gaseous Te(NH2)(NEtMe)⁺, doublet, cation of: amido(ethylmethylamido)tellurium; ωB97X-D3(BJ) (remark: the ion is at best metastable); smallest tellurium–nitrogen internuclear separation (central atom to ligand): 1.950 Å; longest Te–N distance from the central atom to a ligand: 1.977 Å; N–Te–N angle: 96 deg